DFT results

cubic-derived (Fm-3m) HfO2 (100) film with 6 layers of metal ions and vacuum on both sides, with 1 adsorbed H2O per face in a 25 Å² surface unit cell by HSE06 on r2SCAN+rVV10 geometries (remark: not checked against measurements) => ΔE_bulk of the parent phase relative to the m-phase (P21/c) 237.2 meV per cation
the first transition state in the aqueous oxidation of the Si-Si bond of SiH2(SiH3)-SiH3 (a cluster model of silicon) by H2O2, 1 further explicit water, etchant at 1 mol/L, multistep oxidation; at this point: Si-O forms by B3LYP-D4/C-PCM => interatomic distance r(Si-Si) for the bond to the departing group 2.344 Å, abs(ν_imag) 36 cm^-1
2-atom iridium cluster on the (111) surface of silicon, each top Si atom capped by one H, lowest-energy configuration found, surface reaction allowed by DFT-PBEsol (remark: the same calculation in r2SCAN+rVV10 missed its lab check; an atom lies within the surface; it reacts with the surface, and a lower structure may well be missing) => binding energy per atom relative to isolated adatoms (positive = bound) 0.50 eV, per-atom energy with the bulk metal as zero 1.17 eV
copper in Fm-3m, #225, ordered alloy formed by replacing 1 out of every 16 Cu atoms with Al, neutral Cu15Al cell of space group Im-3m, uniaxial tension along [110], other stress components relaxed by DFT (r2SCAN) => ε_trans along [001] at ε_axial = +1% -0.9 %, ε_trans along [001] at ε_axial = +2.5% -2.2 %, ε_trans along [001] at ε_axial = +5% -4.6 %, ε_trans along [001] at ε_axial = +6.2% -6.1 %, ε_trans along [001] at ε_axial = +6.9% -6.9 %, ε_trans along [001] at ε_axial = +7.5% -7.5 %